Simulation summary

Formula, Symmetry, System, Method, Result
Ti2Rh, "I4/mmm, tetragonal", "Li atom occupying a Rh lattice site, substituted fraction x = 1/9", SG4, density of states N(E) averaged over approximately EF ± 0.4 eV 0.668 states/eV per atom
Mg4IrPtAl2(11-20) surface, "P-6m2, hexagonal", 8.6 Å thick, DFT (r2SCAN), γ_surf 1.39 J m-2